Calculated properties

Q: What does r2SCAN+rVV10 give for the band of the rock of CH3 bonded to Si (mixed with the rock of CH3 bonded to Mo and Si; the higher in wavenumber of 2 such; one mode per cell) at the reacting site after the step SiMe3(NMe2) → SiMe3* + NMe2* on bare Mo(110) (1.1 nm² cell) (remark: the product may have lower forms)?
A: The contribution of the assigned motion to the band is 56 %.

Q: What does r2SCAN+rVV10 give for the band of the antisymmetric W-F stretch of F bonded to W (the higher in wavenumber of 2 such; 2 modes per cell) at the reacting site after the step O-WF5* + H2O → O-WF4(OH)* + HF (earlier: WF6 binds at O-H and loses F as HF) on a-InGaZnO4 surface at a coverage of 6.9 OH/nm² (1.2 nm² cell) (remark: one small patch, and a learned potential made the glass; the product may have lower forms; less sure, as it couples to atoms that were held)?
A: The contribution of the assigned motion to the band is 76 %.